Simulation summary

Formula & Symmetry & Case & Functional & Ionization potential [eV] \\
\hline
MoSeTe & Pm & sheet, 1 layer & DFT (LDA) & 5.2 \\